Calculated properties

With r2SCAN molecular dynamics, we obtain for the recoil ejection of F from the surface of TiN(111), with a full layer of F in the places of the next N (kick along the outward normal to the F atom, which has 3 F-Ti bonds to the surface and lies 0.02 Å below the highest atom, 0.93 nm² cell at 0 K) (remark: not checked against measurements) a recoil energy threshold of 6.92 eV and a ratio of the threshold recoil energy T_th to the fixed-atom removal energy E_rem of 1.08. With r2SCAN molecular dynamics, we obtain for the recoil ejection of H from the surface of β-Si₃N₄ (0001) with surface densities of 6.0 F and 6.0 NH per square nanometre (kick 50° from the outward normal at a random open azimuth to the H atom, which has 1 H-N bond to the surface and lies 0.45 Å below the highest atom, 1.50 nm² cell at 0 K) (remark: not checked against measurements) a recoil energy threshold of 7.56 eV and a ratio of the threshold recoil energy T_th to the fixed-atom removal energy E_rem of 1.50.